DFT results

1. NiAs-type chromium monotelluride, +1.2% (112̄0) biaxial strain: DFT (LDA) DOS within ~0.2 eV of EF 0.649 states/eV per atom, electron spin polarization in an energy window around EF 36.89 %, maximum atom-resolved spin moment 3.788 μB, energy difference ΔE with respect to the unstrained lattice 1.315 meV per atom, ⟨σ∥⟩ (tension positive) 1.058 GPa [lab value: unstrained CrTe (NiAs type, P63/mmc): ordered moment = 2.45 μB (for Cr)]
2. orthorhombic PtNiSi₂ (platinum nickel silicide) (Pmc2₁): DFT-PBE (remark: doubtful: the average over energy may be far from the value at the Fermi level itself, and can even change the other way) DOS within ~0.4 eV of EF 0.294 states/eV per atom
3. tetragonal MnS (manganese sulfide) (I4̄m2), -1% (001) biaxial strain: DFT-PBE maximum atom-resolved spin moment 3.848 μB, energy difference ΔE with respect to the unstrained lattice 0.765 meV per atom, ⟨σ∥⟩ (tension positive) -0.624 GPa [lab value: unstrained MnS (α, Fm-3m): ordered moment = 5 μB (for Mn, low temperature, neutron diffraction)]
4. tetragonal Ta₃Si₅ (tantalum silicide) (P4/mmm), under an applied pressure of 10 GPa: DFT-r2SCAN calculated band gap 0.00 eV
5. monoclinic Al₃NPSb (Cm), +0.5% uniaxial deformation along [100]: DFT-r2SCAN volume 18.6 Å³/atom
6. zincblende zinc sulfide (F4̄3m): DFT-HSE06 calculated direct band gap 3.314 eV [lab value: band gap = 3.66 eV (β)]
7. tetragonal InAlN₂ (indium aluminum nitride) (I4̄2d): DFT-r2SCAN calculated band gap 1.72 eV [lab value: Al0.5In0.5N (alloy, wurtzite, P63mc): optical gap = 2.56 eV (film, sputtered on sapphire, degenerate n-type 10^20-10^21 cm-3, Burstein-Moss shifted)]
8. orthorhombic TiVSi₄ (titanium vanadium silicide) (Amm2), +2.4% (010) biaxial strain: vdW-DF-cx calculated band gap 0.00 eV
9. ZrSnS₄ (zirconium tin sulfide), free-standing 2D crystal, at the lattice parameters of ZrSnSe₄: revPBE ionisation energy 6.64 eV
10. rhombohedral In₂GaAlSe₆ (indium gallium aluminum selenide) (R3): DFT-PBEsol formation energy from the elements -0.54 eV/atom
11. trigonal Mg₂GeCo₃O₆ (P3m1): DFT-PBE volume 10.1 Å³/atom
12. MgPb2TeO6 (Fm-3m), +1.5% biaxial strain in the (001) plane, other dimensions held: DFT-r2SCAN energy difference ΔE with respect to the unstrained lattice 5.393 meV per atom, ⟨σ∥⟩ (tension positive) 4.334 GPa
13. orthorhombic Hf₂Ti₃SiCN₃ (Imm2): DFT-PBEsol DOS within ~0.2 eV of EF 0.411 states/eV per atom
14. cubic Sn₅C₃ (tin carbide) (P4̄3m): BLYP minimum optical phonon frequency ω_min at the Γ point (imaginary modes negative) 64.83 cm-1
15. tetragonal Sr₂HfRuO₆ (strontium hafnium ruthenium oxide) (P4/mmm): DFT-PBE unit cell dimension a 5.722 Å, c-axis lattice parameter 4.057 Å, volumetric mass density 6.886 g/cc, ⟨dNN⟩ 2.176 Å, shortest Ru nearest-neighbour distance 1.991 Å, longest Ru–neighbour distance in the first coordination sphere 2.028 Å
16. monoclinic Ge₄SSe₂Te (Pm), +2% (001) biaxial strain: rev-vdW-DF2 volume 25.0 Å³/atom